## K3OAt (space group Pm-3m)
r2SCAN+rVV10 results
K–O nearest-neighbor distance: 2.65 angstrom
K–At nearest-neighbor distance: 3.75 angstrom

## MgSb4Se7 (space group P-3m1)
r2SCAN+rVV10 results
formation energy relative to the convex hull: 24 meV per atom
cohesive energy of the solid: 3.12 eV per atom
crystallographic density D_x: 5.63 g/cc
heat of formation with spin-orbit effects included: -0.454 eV per atom

## In2P2S6 (space group Pc)
r2SCAN+rVV10 results
single-crystal elastic constant C46: 0.8 GPa

## BaPdIn6 (space group P4/mmm)
DFT-r2SCAN results
V_zz(Ba): 3.76 ×10²¹ V/m²
EFG asymmetry parameter η at the Ba site: 0.00
Ba quadrupolar coupling constant C_Q (absolute value): 21.5 MHz
highest pure quadrupole resonance frequency of barium: 10.7 MHz